With DFT (PBEsol), we obtain for the band of the O-H stretch of OH bonded to Hf and Si (one mode per cell) at the reacting site after the step O-HfCl3* + MeNH2 → O-HfCl2(NHMe)* + HCl (earlier: HfCl4 binds at O-H and loses Cl as HCl) on Q³ α-cristobalite SiO2(101) surface (4.9 SiOH nm⁻²) (in-plane cell area of 1.6 nm²) (remark: another conformer than in r2SCAN+rVV10; the product may have lower forms) a mean bond distance of the stretching bonds of 0.984 Å.